Calculated properties

crystal	space group	system	method	remark	result
c-indium sesquioxide	-	V_{O}–N_{O} pair, M_tot = 1 μ_B at q = +2, M_tot = 0 μ_B at q = +1, metastable state at q = +2	HSE	one charge is never the lowest (negative U); such values missed their lab check	emission width at 0 K (electron capture at charge +2) 0.46 eV
isolated Co atom dissolved in a-SiOC (9% C, no H)	-	Fermi level in the centre of the gap	r²SCAN	not checked against measurements; the glass is a bond-switching model	most stable charge state 0.00 e
thermal TiSi2 ALD on Si-terminated C49-TiSi2(021) (a < c < b) using TiF4/SiH3N(CH3)2 cycles	-	doses: 10 Pa for 2 s then 100 Pa for 10 s, with 5 s purges	a mean-field microkinetic model on optB88-vdW//rev-vdW-DF2 (worse than guessing on published processes)	this model missed its lab check; some by-products' volatility is assumed; self-limited growth, with solid C favoured; not yet steady	net Si growth per cycle (400 °C) 1.3 atoms/nm²; net Ti growth per cycle (400 °C) 0.66 atoms/nm²
amorphous InGaZnO4 with 6.9 OH per nm²	-	band of the Ga-O stretch of OH bonded to two Ga (mixed with the In-O stretch of OH bonded to Ga and In; the lower in wavenumber of 2 such; one mode per cell) at the reacting site after the step O-GaMe2* + H2O → O-GaMe(OH)* + CH4 (earlier: GaMe3 binds at O-H and loses Me as CH4), 1.2 nm² cell	r²SCAN+rVV10	one small patch, and a learned potential made the glass; the product may have lower forms	mean length of the stretching bonds 1.991 Å; Cartesian force constant between the bond's two atoms (along the bond) 5.6 eV/Å²
bare Si(100), with buckled dimers (p(2×2))	-	C atom (in C6H18N3Ti; bonded to 3 H and N; C-N 1.44 Å; one of 5 alike) of the adsorbed product of the step Ti(NMe2)4 → Ti(NMe2)3* + NMe2*, coverage 0.85 per nm²	PBEsol ΔSCF on r²SCAN+rVV10 geometries	not checked against measurements; the product may have lower forms	core-level C 1s binding-energy shift (relative to C bonded to 3 H and N in gaseous Ti(NMe2)4, a mean over 8 such atoms) 0.12 eV
wurtzite Zn0.67Mg0.33O doped with 16.7% Ca on the cation sites	-	zero external stress, random alloy modelled by one Zn24Mg16Ca8O48 SQS	HSE	the same calculation in r2SCAN+rVV10 missed its lab check	optical permittivity perpendicular to c 3.23; optical permittivity along c 3.28
adsorbed SiHSi on Rh(100)	-	-	r²SCAN+rVV10//rev-vdW-DF2	the same calculation in rev-vdW-DF2 missed its lab check; an adsorbate has partly split	formation energy (against SiH4(g) and H2(g)) -5.07 eV
Ge-doped InN (P63mc, 6.25% of In sites substituted, 2.0×10²¹ cm⁻³)	-	neutral dopants arranged periodically, fixed undoped r2SCAN cell, without spin-orbit interaction	LAK on r²SCAN geometries	not checked against measurements	shift on doping of the lowest level into which the valence band edge splits -0.565 eV; spectral weight of the lowest level into which the valence band edge splits 8 %; shift on doping of the second-lowest level into which the valence band edge splits -0.035 eV; spectral weight of the second-lowest level into which the valence band edge splits 84 %
ordered Mg0.75Cd0.25Te	P-43m	W_{Mg} center, alloy with ordered site occupancies	DD-RSH-CAM	-	highest stable charge 2 e; lowest stable charge -1 e
amorphous In-Zn oxide (In:Zn = 5:1)	-	In atom (neighbours O at 2.10, 2.11, 2.20 and 2.21 Å; H at 1.83 Å; nearest metal Zn at 3.18 Å; 1.83 Å from the defect) at two interstitial H from a split H2 (charge 0; as one H on metal and a hydroxyl; the metals nearest to either H are In at 1.8 Å, Zn at 2.3 Å, Zn at 2.4 Å, In at 2.8 Å and In at 2.8 Å)	HSE06 ΔSCF on r²SCAN geometries	not checked against measurements; a learned potential made the glass	core-level In 3d binding-energy shift (relative to its element's mean in the defect-free film) -0.40 eV
amorphous GeSe	-	reaction Ge-Ge + HCl → Ge-Cl + H-Ge of one molecule with one Ge-Ge bond, at one 2.5 Å bond picked as typical, with the attacked Ge bonded to 3 Se and 1 Ge, and the leaving Ge to 4 Ge at angles of 82°, 107° and 112° to the bond	transition-state theory on r²SCAN+rVV10	not checked against measurements; a learned potential made the glass; other bonds change too; no tunnelling or back reaction	log10 of the prefactor in s⁻¹ (including the zero-point term, 900 °C) 13.8
(100) surface of Si0.5Ge0.5, reconstructed p(2×2) with buckled dimers and initially bare, after adsorbing 9.8 H per square nanometre	-	1.23 nm² supercell	r²SCAN+rVV10	a rebuilt layer, which a real surface needn't reach; one random arrangement of the alloy; this method missed its lab check on level shifts	highest occupied level of the slab's upper half (relative to vacuum) -5.06 eV; lowest unoccupied level of the slab's upper half (relative to vacuum) -3.52 eV
the reaction Si3H8* → SiH3SiHSiH3* + H* on Si-terminated NbSi2(10-12) precovered with 16.3 F per nm²	-	1.53 nm² cell	optB88-vdW//rev-vdW-DF2	the same calculation in rev-vdW-DF2 missed its lab check on clean surfaces' barriers; the layer has a lower arrangement that the search missed; the surface itself rearranges; counts from the reactant's rearranged layer; may include a further rebuilding of the surface; it binds differently on the clean surface	energy of the transition state less that on the clean surface, both relative to the gas 1.31 eV
amorphous In-Zn oxide (In:Zn = 2:1)	-	O atom (bonded to 3 In and 1 Zn; 2.76 Å from the defect) at an O vacancy (charge +2; the missing O was bonded to 2 In and 2 Zn; nearest metals Zn at 2.1 Å, In at 2.4 Å, Zn at 2.5 Å, In at 2.7 Å and In at 3.2 Å)	r²SCAN	such values missed their lab check; a learned potential made the glass	quadrupole coupling C_Q of ¹⁷O -2.43 MHz; field-gradient asymmetry η 0.70
2×1-reconstructed Ge(001), otherwise H-terminated	-	reaction SiH3CH3(g) → SiH3* + CH3* (dissociative adsorption; SiH3 goes to the Sn atom and CH3 to the Ge atom) at neighbouring atoms of two dimers in one row (bare Ge and bare Sn), 2.56 nm² supercell	rev-vdW-DF2//r²SCAN+rVV10	r2SCAN+rVV10 missed its lab check on barriers	activation barrier (from the adsorbed state) 1.43 eV; transition-state energy (relative to the separated reactants) 0.98 eV; reverse barrier 2.07 eV; overall barrier (largest rise from any state to a later one) 1.43 eV
hydrogenated amorphous SiCN with 21 atomic percent hydrogen (simulated as Si46N32C26H28)	-	reaction Si-N + H2 → Si-H + H-N of one molecule with one Si-N bond, with the unreacted molecule adjacent to a single typical 1.79 Å bond, target Si 4-fold coordinated by N, leaving N 3-fold by Si at 115° and 124° to the bond	r²SCAN+rVV10	the glass is a bond-switching model	distance from the attacked Si to the leaving N 1.80 Å; distance from the attacked Si to the molecule's attacking H 3.23 Å; distance from the molecule's attacking H to the transferred H 0.74 Å; distance from the leaving N to the transferred H 2.29 Å